DFT results

1. wurtzite AlN with Mg on 16.7% of the cation sites and Ta on 8.33% of the cation sites, (0001) film at -3% biaxial strain, one quasi-random Al36Mg8Ta4N48 cell: r2SCAN+rVV10 average Born dynamical charge of Al transverse to the c axis 2.58 e, mean Z*$_∥$(Al), parallel to c 2.69 e, average Born dynamical charge of Mg transverse to the c axis 1.83 e, mean Z*$_∥$(Mg), parallel to c 2.00 e, average Born dynamical charge of Ta transverse to the c axis 3.77 e, mean Z*$_∥$(Ta), parallel to c 4.12 e
2. amorphous indium-zinc oxide (1:1 In:Zn), O atom (bonded to 2 In and 2 Zn at 1.97 to 2.28 Å) (the higher in coupling of 2 such), quenched sample no. 1, free of defects: LAK on r2SCAN geometries (remark: such values missed their lab check; a learned potential made the glass) C_Q (e²qQ/h) of ¹⁷O 2.49 MHz
3. amorphous InGaZnO_x (In/Ga/Zn molar ratio 3/1/2), O atom (bonded to 1 In, 1 Ga and 1 Zn; 3.77 Å from the defect) at an O vacancy holding two H (charge +2; as one H on metal and a hydroxyl; the missing O was bonded to 2 In and 1 Ga; nearest metals Ga at 1.8 Å, In at 2.2 Å, In at 2.4 Å, Ga at 3.4 Å and Zn at 3.5 Å): r2SCAN (remark: such values missed their lab check; a learned potential made the glass) C_Q (e²qQ/h) of ¹⁷O 4.60 MHz, electric-field-gradient (EFG) asymmetry η 0.38
4. the aqueous cleavage of the Si-F bond of SiH2(SiH3)-F (a cluster model of silicon after a halogen's etch) by OH⁻, 3 further explicit waters, etchant at 1 mol/L, associative path: ωB97M-V/SMD//B3LYP-D4 (remark: this method missed its lab check) electronic energy ΔE of the prereaction complex referenced to the free reactants -18.7 kJ mol⁻¹, electronic energy change on forming the intermediate adduct from the isolated reactants -93.5 kJ mol⁻¹, ΔE(TS2, Si–F cleavage) relative to separated reactants -81.2 kJ mol⁻¹, electronic energy of the post-reactive complex measured from the reactants at infinite separation -96.3 kJ mol⁻¹
5. lone nickel atom on a free-standing one-layer 1H-WSe$_2$ membrane with one vacant Se column (two Se atoms missing), where the atom settles on the sheet: r2SCAN+rVV10 atoms-in-molecules (AIM) charge on Ni -0.07 e, μ_Ni (Hirshfeld) 0.00 μB, total spin magnetic moment 0 μB, r$_{min}$(Ni–W) 2.46 Å
6. SiH$_2$F(ads) → SiH$_2$(ads) + F(ads) on the Mo(321) surface: rev-vdW-DF2 (remark: not checked against measurements) reaction energy E$_{rxn}$, non-interacting separate adsorbates -0.35 eV
7. gaseous SiI(OMe)2, name: iododimethoxosilicon: binary-encounter-Bethe (BEB) theory on Hartree-Fock orbitals with an ωB97M-V threshold (remark: not checked against measurements) electron-impact TICS at 50 eV 15.2 Å², electron-impact TICS at 70 eV 16.0 Å², electron-impact TICS at 100 eV 15.4 Å², electron-impact TICS at 200 eV 12.1 Å², electron-impact TICS at 500 eV 7.09 Å², electron-impact TICS at 1000 eV 4.29 Å²
8. substitutional W at a top-layer Si site of the Si-terminated tetragonal MoSi$_2$(112) surface: BEEF-vdW on rescaled rev-vdW-DF2 geometries (remark: the same calculation in rev-vdW-DF2 missed its lab check on pure metals) substitution energy of W for Si relative to bulk W and bulk Si 2.61 eV, energy of segregation from the corresponding site 4.4 Å deep to this site (negative if favorable) 0.11 eV
9. gas-phase reaction Al(SiH3)Cl2 → AlCl2 + SiH3: a collision-limit estimate on r2SCAN-D4//PBE0-D3(BJ) (remark: not checked against measurements) maximum possible log10 k∞ at 200 °C, k∞ in s⁻¹ -11.7, maximum possible log10 k∞ at 300 °C, k∞ in s⁻¹ -6.4, maximum possible log10 k∞ at 400 °C, k∞ in s⁻¹ -2.8
10. amorphous InGaZnO_x (In/Ga/Zn molar ratio 1/1/2), O atom (of those within 4 Å) whose 1s level changes most at an O vacancy (charge +2): LAK ΔSCF on r2SCAN geometries (remark: not checked against measurements; a learned potential made the glass; some sites aren't minima in HSE06; most sites include a lasting rearrangement of the glass) 1σ spread of the O 1s core-level binding-energy shift over 19 sites 0.55 eV
11. a-SiO$_2$ with a surface OH coverage of 4.1 per nm², reaction PH3 → PH2* + H* (with the H going to the surface's O, opening one of the surface's Si-O bonds), 10 Pa gas pressure, 1.45 nm² cell: transition-state theory on HSE06-D3(BJ)//r2SCAN+rVV10 (remark: r2SCAN+rVV10 missed its lab check on sticking probabilities; one patch of a glass that a learned potential made; the slab has a lower form) E$_a$(from adsorbed state, 250 °C) in the Arrhenius rate law 2.33 eV, decadic logarithm of the rate coefficient in s⁻¹ for reaction out of the adsorbed state at 250 °C -10.6, log10 of the backward rate constant (s⁻¹) at 250 °C 1.6, log10(r$_{fwd}$ / s⁻¹) per site at 250 °C, reverse reaction neglected -16.5
12. low-density a-InGaZnO$_4$ model with ρ = 5.53 g·cm⁻³, In atom (with a share of the trapped electrons; neighbours O at 2.15, 2.15, 2.15 and 2.47 Å; nearest metal In at 2.75 Å; 2.03 Å from the defect) at an O vacancy (charge 0; the missing O was bonded to 2 In and 1 Ga; nearest metals In at 1.5 Å, In at 2.0 Å, Ga at 2.9 Å, Ga at 3.2 Å and In at 3.2 Å): r2SCAN ΔSCF (remark: not checked against measurements; a learned potential made the glass) In 3d binding energy relative to the average for indium in the defect-free film -0.19 eV